Calculated properties

Crystal  System  Theory  Remark  Energy relative to the polar Pca21 film [meV per formula unit]
polar orthorhombic (Pca21) Hf0.5Zr0.5O2 with Ce on 6.25% of the cation sites  on a (001) polar-phase template at +1% epitaxial strain, in its own energetically favored orientation, one Hf15Zr15Ce2O64 quasirandom configuration  HSE06 on r²SCAN+rVV10 geometries  not checked against measurements  -4.1
P42/nmc tetragonal ZrO2, Ca on 3.12% of cation sites, compensating O vacancies on 1.56% of O sites  on a (111) polar-phase template at -3% epitaxial strain, in its own energetically favored orientation, one Zr31CaO63 quasirandom configuration  r²SCAN+rVV10  this method missed its lab check; the tetragonal cell is distorted, and is tetragonal only on average  -36.4
monoclinic (P21/c) HfO2  clamped to the polar phase's (111) plane at +3% biaxial strain, in its own lowest orientation  DFT-r2SCAN  not checked against measurements  -56.9
antipolar orthorhombic (Pbca) ZrO2 with Sr on 3.12% of the cation sites and compensating vacancies on 1.56% of the O sites  clamped to the polar phase's (001) plane at +3% biaxial strain, in its own lowest orientation, one quasi-random Zr31SrO63 cell  DFT (LDA)  not checked against measurements  -34.1
Ba-substituted Pbca HfO2 (antipolar orthorhombic), Ba/(all cations) = 3.12%, compensating O vacancy site fraction = 1.56%  on a (001) polar-phase template at +3% epitaxial strain, in its own energetically favored orientation, one Hf31BaO63 quasirandom configuration  DFT-PBEsol  not checked against measurements  -37.0
Hf0.5Zr0.5O2 (polar orthorhombic Pca2₁) doped with Y on 6.25% of the cation sublattice and charge-balanced by vacancies on 1.56% of O sites  on a (001) polar-phase template at +1% epitaxial strain, in its own energetically favored orientation, one Hf15Zr15Y2O63 quasirandom configuration  DFT (LDA)  not checked against measurements  -5.1
polar orthorhombic (Pca21) ZrO2 with Y on 6.25% of the cation sites and Nb on 6.25% of the cation sites  clamped to the polar phase's (001) plane at 0% biaxial strain, in its own lowest orientation, one quasi-random Zr28Y2Nb2O64 cell  r²SCAN+rVV10  not checked against measurements  0.0
HfO2 with the monoclinic P21/c structure and 6.25% cationic substitution by Si  on a (001) polar-phase template at -3% epitaxial strain, in its own energetically favored orientation, one Hf30Si2O64 quasirandom configuration  HSE06 on r²SCAN+rVV10 geometries  not checked against measurements  -58.1
germanium-doped Hf0.5Zr0.5O2, antipolar orthorhombic phase (Pbca), dopant concentration 6.25% of cation sites  on a (001) polar-phase template at 0% epitaxial strain, in its own energetically favored orientation, one Hf15Zr15Ge2O64 quasirandom configuration  DFT-PBEsol  not checked against measurements  14.3
Gd-substituted Pbca ZrO2 (antipolar orthorhombic), Gd/(all cations) = 6.25%, compensating O vacancy site fraction = 1.56%  on a (001) polar-phase template at -1% epitaxial strain, in its own energetically favored orientation, one Zr30Gd2O63 quasirandom configuration  DFT-PBEsol  not checked against measurements  -8.6
tetragonal (P42/nmc) ZrO2 with Al on 6.25% of the cation sites and compensating vacancies on 1.56% of the O sites  clamped to the polar phase's (001) plane at -1% biaxial strain, in its own lowest orientation, one quasi-random Zr30Al2O63 cell  r²SCAN+rVV10  this method missed its lab check  -3.9
Hf0.5Zr0.5O2 (polar orthorhombic Pca2₁) doped with Ca on 3.12% of the cation sublattice and charge-balanced by vacancies on 1.56% of O sites  on a (111) polar-phase template at -2% epitaxial strain, in its own energetically favored orientation, one Zr16Hf15CaO63 quasirandom configuration  DFT (LDA)  not checked against measurements  0.0